First-principles data

Ba6GeO8 (space group No. 225); WC; theoretical band gap 0.8 eV
LaZrAs (space group No. 129); SCAN; theoretical band gap 0.0 eV